Crystal	System	Theory	Remark	Result
near-interface Ge vacancy in SiO2/Ge(001)	depth 7.7 Å in Ge (interface 1), site coordinated by 4 Ge	DFT-HSE06	one site in one model; one charge is only metastable; not converged with the cell's size; this method missed its lab check	Et − Ev (+1/0), Ge -0.32 eV; (+1/0) charge transition level below the CBM of Ge 0.99 eV; thermodynamic transition level ε(+1/0) relative to the valence band maximum of amorphous SiO2 3.08 eV; E_CBM(a-SiO2) − ε(+1/0) 4.39 eV; Et − Ev (0/-1), Ge -0.03 eV; (0/-1) charge transition level below the CBM of Ge 0.70 eV
oxygen vacancy near the GeO2/Ge(111) interface	2.3 Å deep in the a-GeO2 layer measured from interface 1, bonded to 2 Ge	DFT-r2SCAN	one site in one model; one charge is only metastable; the carrier is trapped on other atoms nearby; the same calculation in HSE06 missed its lab check	Et − Ev (0/-2), Ge 0.92 eV
H interstitial near the Ge(001) interface with Al2O3	a-Al2O3, 0.0 Å from interface 2 (bottom Ge(001) face against Al2O3), 1 O neighbours for q = +1, 1 Ge neighbours for q = -1	TASK	one site in one model; its depth differs with its charge; the same calculation in HSE06 missed its lab check	Et − Ev (+1/-1), Ge 0.61 eV
oxygen vacancy near the HfO2/Ge(001) interface	a-HfO2, 0.4 Å from interface 1 = upper Ge(001) surface in contact with HfO2	DFT-HSE06	one site in one model; one charge is only metastable; includes a wider rearrangement of the stack; the carrier is trapped on other atoms nearby; this method missed its lab check	Et − Ev (+1/0), Ge -0.20 eV
Ge vacancy near the interface of coherently strained Ge on Si(001)	depth 3.6 Å in Ge (interface 1), site coordinated by 4 Ge	DFT-HSE06	one site in one model; this method missed its lab check	Et − Ev (0/-1), Ge 0.07 eV; (0/-1) charge transition level below the CBM of Ge 0.38 eV; Et − Ev (0/-1), Si 1.03 eV; (0/-1) charge transition level below the CBM of Si 0.10 eV; Et − Ev (-1/-2), Ge 0.27 eV; (-1/-2) charge transition level below the CBM of Ge 0.17 eV